First-principles data

Q: What does r2SCAN+rVV10 give for MgHgSe2 (P1)?
A: The distance to the next valence band is 0.05 eV.